Calculated properties

Formula & Symmetry & Case & Theory & Remark & Result \\
\hline
gas-phase reaction WCl5(PMe3) → WCl5 + PMe3 & - & - & ωB97M-V//PBE0-D3(BJ) & this method missed its lab check; spin-orbit coupling is treated only roughly & bond dissociation enthalpy (BDE) at 298 K 144.5 kJ/mol; reaction Gibbs free energy at 298 K and 1 bar 95 kJ/mol; reaction Gibbs free energy at 500 K and 1 bar 61 kJ/mol; reaction Gibbs free energy at 700 K and 1 bar 28 kJ/mol \\
tantalum disilicide & P6_222 & freestanding nanowire (growth direction [2-1-10], diameter 0.48 nm), 6 atoms per repeat, as Ta2Si4, 300 K, current along the wire & PBEsol + non-self-consistent spin-orbit coupling on rescaled r2SCAN geometries & not checked against measurements; partly reconstructed from the ideal cut & ballistic conductance for a Fermi level shift of -0.2 eV 0.999 G₀; ballistic conductance for a Fermi level shift of -0.1 eV 0.976 G₀; ballistic conductance for a Fermi level shift of +0.1 eV 2.36 G₀; ballistic conductance for a Fermi level shift of +0.2 eV 2.98 G₀ \\
reactant complex (RC) for the abstraction HfCl4(g) + SiH3(g) → HfCl3(g) + SiH3Cl(g) & - & doublet & ωB97X-D3(BJ) & - & distance between the Hf and Cl atoms whose bond is broken in the reaction 2.34 Å; Mayer bond order of the Hf–Cl bond broken in the reaction 1.10; Si–Cl distance (bond formed in the reaction) 3.33 Å; Mayer bond order (MBO) of the Si–Cl bond created during the reaction 0.04 \\
freestanding (011)-oriented HfO2 thin film 6 cation layers thick, cut from the ferroelectric orthorhombic Pca2_1 phase & - & polar axis c, with 3 H2O taken up on each face and 1 × (H⁺ taken off on the positive face and H⁺ added on the negative face) per 37 Å² cell & r2SCAN on r2SCAN+rVV10 geometries & not checked against measurements; some molecules are loosely bound and turn easily; sensitive to the arrangement of H & electron potential energy in vacuum outside the positive polar surface minus that outside the negative one -0.21 eV \\
single Ru adatom on the Ta(110) surface alloy with 25 at.% Sb in the outermost layer & - & - & RPBE & not checked against measurements; probably depends on the cell's size; the added element's arrangement is assumed & ΔE_hop, easy direction 1.012 eV; activation energy for adatom exchange with a surface atom 0.438 eV \\
the gas-phase ion-pair formation e⁻ + AlFCl2 → AlCl2⁺ + F⁻ + e⁻ & - & - & ωB97M-V//ωB97X-D3(BJ) & not checked against measurements & thermodynamic threshold (T = 0 K) 11.01 eV \\
gas-phase reaction e + SiH3(OH) → OH⁺ + SiH3 + 2e & - & - & r2SCAN-D4//ωB97X-D3(BJ) & not checked against measurements & thermodynamic threshold (T = 0 K) 17.98 eV \\
gas-phase reaction AlH(N(CH3)2)2 → AlH(N(CH3)2)(CH3N) + CH3 & - & - & r2SCAN-D4//PBE0-D3(BJ) & not checked against measurements & ΔHr(T = 298 K) 324.2 kJ/mol \\